Calculated properties

r2SCAN+rVV10 gives a-(Ta2O5)0.281(ZrO2)0.438(Y2O3)0.156(Sc2O3)0.125 (remark: a learned potential made the glass; this method failed its lab check; its conductivities tend to be low) an Allen–Feldman thermal conductivity κ_AF at T = 600 K of 1.03 W/(m·K).

r2SCAN+rVV10 gives a-As20Te60Se7S13 (at.%) (remark: a learned potential made the glass) a density ρ of 5.113 g/cc, an elastic modulus of 18.022 GPa, an average coordination number Z of 2.340, an average bond length of 2.635 Å and a ΔE_form of 0.076 eV per atom.